Task: estimate the rev-vdW-DF2 result for Ir(Me-amd)(CO)2 adsorbed on Ir(111) precovered with 15.5 Zn per nm² (1.61 nm² cell, Me-amd: N,N'-dimethylacetamidinate).
Answer: internal C-O bond length of the adsorbate 1.16 angstrom